Simulation summary

compound	symmetry	system	theory	remark	result
β-Si3N4	No. 176	Mg dopant on a Si site paired with a Ge dopant on a Si site, charge -1, spin 1/2, about Cs symmetry, nucleus: N with 3 Si at 1.74 to 1.77 Å, 2.85 Å from the atom with the most spin, mean of 2 alike	DFT-HSE06	-	Np↑ − Np↓ in the atom's PAW sphere 0.056 electrons
Y_Hf–V_O pair at the 180° domain wall lying in the (100) plane of the polar o-phase (Pca2₁) of HfO2	-	with the tetragonal pattern reversed and the polar layers in register, charge +1, defect at (0, 0, 0) and (-0.25, -0.25, -0.25) of the non-polar parent's cell, 3-fold O site, one defect per 51 Å² of wall, wall moving with oxygen crossing the cation plane	r2SCAN+rVV10	not checked against measurements	intrinsic domain-wall motion barrier (no defect) for the same wall area 0.097 eV
amorphous Ga-Zn oxide (Ga:Zn = 2:1)	-	Ga atom (bonded to 5 O; 3.84 Å from the defect) at interstitial H (charge -1; as H on metal; nearest metals Ga at 1.6 Å, Zn at 2.1 Å, Ga at 2.3 Å, Ga at 2.9 Å and Ga at 3.1 Å)	HSE06 on r2SCAN geometries	such values missed their lab check; a learned potential made the glass; usually not the lowest form at this charge; includes a lasting rearrangement of the glass; the sign means little, as η is near 1	⁷¹Ga C_Q 19.9 MHz
(-111) surface of monoclinic ZrO2, hydroxylated with 4.5 bridging OH per nm²	-	reaction O-H* + Zr(OtBu)4 → O-Zr(OtBu)3* + tBuOH (first ligand exchange), 1.33 nm² cell	r2SCAN+rVV10	this method missed its lab check on barriers	energy barrier relative to the adsorbed reactants 0.82 eV; transition-state energy relative to the separated reactants -2.02 eV; ΔE‡_rev (adsorbed products → TS) 0.00 eV
hexagonal La2O3	P-3m1	Y on La's site next to Y on La's site, charge -1, spin 1/2, about C1 symmetry, nucleus: Y with 7 O at 2.23 to 2.78 Å, part of the defect, 7.2 Å from the atom with the most spin	DFT-HSE06	the defect's images may have set the spin's place; the isotropic part lacks core polarization	isotropic hyperfine constant a of yttrium-89 0.12 MHz; ⁸⁹Y dipolar hyperfine coupling constant T (A∥ = A_iso + 2T) 0.02 MHz
the reaction SiH3CH3* → CH3* + SiH3* on Ni-terminated δ-Ni2Si(100) (axes b < a < c) precovered with 2.9 CH2CHCH2 per nm²	-	1.05 nm² cell	RPBE//rev-vdW-DF2	the barrier may be too high, as the path starts above the reactants' lowest state; the layer rearranges into a higher form than its reference, and a lower one may exist; an earlier saddle may be higher	transition-state energy relative to the gas-phase reactant 1.31 eV
Ni	Fm-3m	kink in the A step (close-packed, with a square microfacet) on the (111) surface, unreconstructed, from the vicinal (9 7 13) surface with kinks 6.1 Å apart and terraces 8.2 Å wide, for the Ni atom with 7 neighbours within 2.94 Å	DFT-PBEsol	-	atomic shift from the bulk-truncated position perpendicular to the vicinal plane (positive toward the vacuum) -0.12 Å; average change from bulk in the lengths of bonds to neighboring atoms -2.1 %; εd − EF (occupied states only) -1.70 eV; local magnetic moment 0.74 μB
Ge(100)-(2×1), with one H on each dimer atom	-	band of the N-C stretch of CH3 bonded to N (mixed with the C-C stretch of CH3 bonded to C; the lower in wavenumber of 2 such; 3 modes per cell) at the reacting site after the step Ge-H* + Hf(NEtMe)4 → Ge-Hf(NEtMe)3* + HNEtMe, 1.3 nm² cell	DFT-PBEsol	not checked against measurements; the product may have lower forms; rough, from few k-points	in-plane IR intensity per cell (x + y) 130 km/mol
Cu	No. 225	Hf randomly substituted for Cu, 12.0 per 100 lattice sites	r2SCAN on PBEsol geometries	-	density of states at the Fermi level 0.38 states/(eV atom)
clean Ru(0001) surface	-	band of the antisymmetric C-H stretch of CH3 bonded to two Ru (one mode per cell) at the reacting site after the step AlMe3 → AlMe2* + Me*, 1.0 nm² cell	r2SCAN+rVV10	not checked against measurements; the product may have lower forms	per-cell infrared absorption intensity for light polarized normal to the surface 0.1 km/mol
amorphous indium-gallium oxide (1:2 In:Ga)	-	Ga atom (bonded to 5 O at 1.90 to 2.18 Å) (the lower in coupling of 2 such), defect-free, quenched sample 4	r2SCAN with semicore states	such values missed their lab check; a learned potential made the glass	⁷¹Ga C_Q -12.2 MHz
lanthanum-doped R3m InGaZnO4 with a dopant concentration of 1.4×10²¹ cm⁻³ (11.1% of the zinc sites)	-	crystal with Ga and Zn in separate layers, periodic array of neutral dopants, at the undoped r2SCAN lattice, no spin-orbit coupling	LAK on r2SCAN geometries	the same calculation in HSE06 missed its lab check	calculated doping-induced band gap change between the host-like band edges 0.239 eV
a-In–Ga–Zn–O with cation ratio In:Ga:Zn = 2:1:3	-	O atom (bonded to 1 In and 3 Zn; 2.88 Å from the defect) at an O vacancy holding one H (charge +1; as H on metal; the missing O was bonded to 1 In, 1 Ga and 2 Zn; nearest metals Zn at 1.8 Å, Zn at 1.9 Å, In at 2.2 Å, Ga at 2.3 Å and Zn at 3.4 Å)	LAK on r2SCAN geometries	such values missed their lab check; a learned potential made the glass	oxygen-17 quadrupolar coupling C_Q 1.73 MHz
bare β-Ga2O3(010)	-	ordered monolayer of the alcohol C12H26O (R-OH → RO* + H*, R = dodecyl, H* on a surface anion), 1.46 molecules per nm², 1 per cell	r2SCAN+rVV10 on rev-vdW-DF2 geometries	this kind of calculation missed its lab check; such changes were mostly too negative; includes a rearrangement of the surface	coating-induced work function change Δφ from the vacuum level shift under flat-band conditions -0.10 eV
ferroelectric Ta2Bi2SrO9	-	Ba dopant on a Bi site	DD-RSH-CAM	-	distance between Ba and its nearest neighbor O in the +3 charge state 2.60 Å; Ba dopant offset from the lattice site at q = +3 0.93 Å; distance between Ba and its nearest neighbor O in the +2 charge state 2.67 Å; Ba dopant offset from the lattice site at q = +2 0.90 Å; distance between Ba and its nearest neighbor O in the -1 charge state 2.62 Å; Ba dopant offset from the lattice site at q = -1 0.60 Å
intermediate in the aqueous cleavage of the Si-O bond of Si(OH)3-OH by F⁻	-	4 further explicit waters, etchant at 1 mol/L, associative path; at this point: adduct	ωB97M-V/SMD//B3LYP-D4	-	Wiberg index of the scissile Si–O bond to the leaving group 0.70; IAO-derived charge of the silicon center 1.90 e; leaving-oxygen IAO charge -0.93 e; Wiberg index of the Si–F bond just formed 0.45